Computed values

[r²SCAN+rVV10] C10H18Cu3N4O16P4 (P-1, triclinic): elastic stiffness C45 = -2.7 GPa, elastic stiffness C46 = 2.2 GPa, elastic stiffness C56 = 3.6 GPa
[r²SCAN] YMgRhIr (F-43m, cubic): mean atomic volume = 17 Å³/atom
[r²SCAN+rVV10] AlSb2Te2BrCl4 (C2/c, monoclinic): mean Bader basin volume V_Bader of Al = 4.5 Å^3, mean Bader basin volume V_Bader of Sb = 25.5 Å^3, mean Bader basin volume V_Bader of Te = 36.1 Å^3, mean Bader basin volume V_Bader of Br = 30.9 Å^3, mean Bader basin volume V_Bader of Cl = 32.5 Å^3
[r²SCAN+rVV10 shifted to the HSE06 gap] C16H24AgKN4O12 (I4/m, tetragonal): static refractive index n(0) = 1.70, high-frequency relative permittivity = 2.90, RI at 589 nm = 1.74, birefringence in the long-wavelength limit = 0.131, Δn at 589 nm = 0.128, Abbe coefficient = 23